Simulation summary

Crystal; Space group; System; Method; Remark; Result
orthorhombic AuCd5Pd2; Cmmm; -; PET-OMat-S (machine-learned potential); doubtful: it relaxed to a cell whose proportions differ from the given one's by over 8%; formation energy -0.2 eV per atom
tetragonal LiIr2Zr; P4/mmm; lattice parameters set to ZrIr2Zn values; vdW-DF2; -; theoretical band gap 0.0 eV
tetragonal AlPdYSi2; I-4m2; -; PBEsol; -; "resistivity times mean free path, ρλ (in the basal plane) 25.27 10⁻¹⁶ Ω m²; resistivity times mean free path, ρλ (along c) 16.77 10⁻¹⁶ Ω m²; Poisson's ratio (Hill average) 0.319; longitudinal speed of sound in a polycrystal 5.893 km/s; transverse speed of sound in a polycrystal 3.035 km/s; elastic Debye temperature 396.1 K"
trigonal AlCu2ScO4; P-3m1; -; rev-vdW-DF2; -; mean electron effective mass 0.60 electron masses
SrHfNiAs2; I-4m2; -; r²SCAN; -; "lattice constant a 4.016 Å; lattice constant c 13.44 Å; density 7.275 g/cm³; mean distance to the nearest neighbour 2.723 Å"
trigonal K3HCl2; P-3m1; +1.5% [11-20] uniaxial strain; LDA; -; volume 26 Å³ per atom
tetragonal Zn2CuMg3; P4/mmm; -; r²SCAN; -; "density of states within about 0.2 eV of the Fermi level 0.283 states/eV per atom; Drude plasma energy (mean over directions) 8.334 eV; Drude plasma energy (in the basal plane) 8.281 eV; Drude plasma energy (along c) 8.439 eV; resistivity times mean free path, ρλ (mean over directions) 9.142 10⁻¹⁶ Ω m²; resistivity times mean free path, ρλ (in the basal plane) 9.160 10⁻¹⁶ Ω m²"
orthorhombic AlIn3P2As2; Cmm2; -; PET-OMAD-S (machine-learned potential); -; "mean lattice thermal conductivity at 300 K 15.42 W/(m K); mean lattice thermal conductivity at 300 K with a single isotope of each element 15.45 W/(m K)"
Ba2Mg3Ag; R-3m; -; N12; -; volume 31 Å³ per atom
SrAl2Te2Se2; Pnc2; -; MACE-MPA-0+D3(BJ) (machine-learned potential); -; "transverse speed of sound in a polycrystal 2.041 km/s; elastic Debye temperature 218.5 K"
RbSr2O6I; R-3; -; SevenNet-l3i5 (machine-learned potential); -; "shear modulus (Hill average) 26.29 GPa; Young's modulus (Hill average) 67.52 GPa; elastic constant C11 104.9 GPa; elastic constant C12 41.91 GPa; elastic constant C13 20.15 GPa; elastic constant C33 98.00 GPa"
V6Mo3TiCr2; Immm; -; HSE03; -; "density of states within about 0.4 eV of the Fermi level 0.901 states/eV per atom; energy of mixing from V2MoCr and V2MoTi in the Fm-3m structure -4.173 meV/atom"